Calculated properties

formula; symmetry; case; theory; Bader charge of Sn (ground state) [e]; change in the Bader charge of Sn (from the perfect crystal) [e]
rutile SnO2; P42/mnm; Sb on Sn's site, charge +1, atom: Sn with 6 O at 2.05 to 2.11 Å, 3.2 Å from the defect; r2SCAN; 2.58; 0.00